Computed values

| crystal | space group | theory | remark | bulk modulus [GPa] |
|---|---|---|---|---|
| Sr2PdAuZn2 | Pmc2_1 | PET-OMat-S (machine-learned potential) | - | 49 |
| AgCuZn2 | R-3m | MACE-MPA-0 (machine-learned potential) | - | 93 |
| IrSbP | P2_1/c | PET-OMat-S (machine-learned potential) | - | 148 |
| La3Ga2Ge4 | C2/m | PET-MAD-S 1.6 (machine-learned potential) | - | 57 |
| AcLaTl2Se4 | P2/m | PBEsol | - | 39 |
| Li6Nb2O7 | P-1 | MACE-MPA-0+D3(BJ) (machine-learned potential) | - | 112 |
| K3CrH6 | Fm-3m | PBEsol | - | 25 |
| Mo3WPt8 | Immm | PET-OMat-S (machine-learned potential) | - | 266 |
| TaNbNiSi2 | Cm | PBEsol | - | 223 |
| Ti3Te | Pm-3n | r2SCAN | - | 125 |
| In6Te3SeS4 | P1 | PET-OMat-S (machine-learned potential) | - | 36 |
| PdAu3In | Cmcm | MACE-MPA-0 (machine-learned potential) | - | 115 |
| NbW3Pt2Al6 | R3m | r2SCAN | - | 204 |
| Sr3Au2SnPb3 | Cm | MACE-MPA-0 (machine-learned potential) | doubtful: this method may have relaxed the cell to another structure than the given one | 31 |
| Co6ZnCd2Si3 | Cmmm | SevenNet-0 (machine-learned potential) | - | 193 |
| Ca4Po3Te | Pm-3m | r2SCAN | - | 36 |
| RbNaCdO2 | C2/c | SevenNet-0 (machine-learned potential) | - | 41 |
| CoNi3 | R-3m | EAM (force field) | - | 180 |
| LaInAl | P-6m2 | PET-OMat-S (machine-learned potential) | - | 53 |
| Fe5CoPd2Pt2 | Pmm2 | PET-OMat-S (machine-learned potential) | - | 137 |
| K2Cd2STeSe | Cm | r2SCAN | - | 21 |
| PtAg5 | P-62m | PBEsol | - | 139 |
| Ta2Rh3 | Fdd2 | PBEsol | - | 262 |
| Hf2Zr2TiN5 | I4mm | PBEsol | - | 275 |
| YSc2Hf3CN5 | Cm | PET-OMAD-S (machine-learned potential) | - | 220 |
| Co7Pd2Ni | P3m1 | EAM (force field) | - | 175 |
| Cd2SeTe | I-42d | HSE06 | - | 45 |
| ScAuIn | P6_3/mmc | PBEsol | - | 100 |
| Ti5In6 | Immm | PBEsol | - | 97 |
| Sc4AsTe3Se | Cm | PBEsol | - | 57 |
| Cs2SrCdAs2 | P-4m2 | r2SCAN | - | 22 |
| Ti2CAs | P63/mmc | PBEsol | - | 182 |